Simulation summary

Crystal	Symmetry	Functional	Minimum optical phonon frequency ω_min at the Γ point (imaginary modes negative) [1/cm]
W₆SiAs	Pm3̄, no. 200	PET-MAD-S 1.6 (machine-learned potential)	97.53
Ba2TaSnO6	P4/mmm	MACE-MPA-0 (machine-learned potential)	-57.78